glassy As2Se3, reaction As-Se + H2 → As-H + H-Se of one molecule with one As-Se bond, local geometry of one site selected for a low transition state: As–Se 2.67 Å, As–Se–As 108°, 3 Se nearest neighbours at the attacked As, 2 As at the leaving Se | rev-vdW-DF2 on r2SCAN+rVV10 geometries (remark: the same calculation in r2SCAN+rVV10 missed its lab check on reaction energies; a learned potential made the glass) | ΔE_rxn (vs. free molecule + empty glass, negative = favourable): 0.81 eV
dissociation of adsorbed IrO3 into adsorbed IrO2 and O on Ir(100) | optB88-vdW//rev-vdW-DF2 (remark: this method puts whole depositions too far uphill) | ΔEr (each adsorbed species calculated separately): -1.05 eV
F-terminated wurtzite ZnO(10-10) with 11.9 F/nm², ligand transfer F* + SiHCl3 → Cl* + SiHFCl2, which hands Cl to a top Zn atom (originally bonded to 4 F and 1 O), periodic surface cell, 1.34 nm² in area | HSE06-D3(BJ)//r2SCAN+rVV10 (remark: not checked against measurements; the by-product is still bonded; the surface is metastable, as it has a lower form) | reaction energy before product desorption, relative to the separated reactants: -0.12 eV
the reaction Pt(MeCp)(CH3)3* + H* → Pt(MeCp)(CH3)2* + CH4* on Pt(111) | optB88-vdW//rev-vdW-DF2 (remark: this method puts whole depositions too far uphill; an adsorbate's ring lies on the surface, and has nearly left its metal) | ΔEr (each adsorbed species calculated separately): -2.01 eV
reaction Ni(CH2CHCH2)(Cp)* + H* → Ni(Cp)* + CH3CHCH2* on Al-terminated Ni2Al3(10-11) | r2SCAN+rVV10//rev-vdW-DF2 (remark: this method puts whole depositions too far uphill) | ΔEr (each adsorbed species calculated separately): -3.54 eV
AlOF in the amorphous phase, ligand transfer F* + Ga(CH3)3 → CH3* + GaF(CH3)2, which hands CH3 to a top Al atom (originally bonded to 4 F and 2 O), periodic surface cell, 1.39 nm² in area | rev-vdW-DF2//r2SCAN+rVV10 (remark: not checked against measurements; one site of one small amorphous model; the ligand ends on another atom; the starting site has a lower form) | energy of the separated products relative to the most strongly bound state found: 2.34 eV
α-cristobalite SiO2(101) with 4.9 single silanols per nm², etch step (*NH)2(*O)SiF + CH3F(g) → (*NH)2SiF2 + *OCH3 (CH3F breaking the Si-O back bond; NH in place of two of the site's O neighbours), 1.63 nm² cell | RPBE//r2SCAN+rVV10 (remark: not checked against measurements) | reaction energy from separated reactants to product: 1.38 eV
H* + MoI2* → HI* + MoI* on Si-terminated Mo5Si3(110) | RPBE//rev-vdW-DF2 (remark: this method puts whole depositions too far uphill) | ΔEr (each adsorbed species calculated separately): 2.47 eV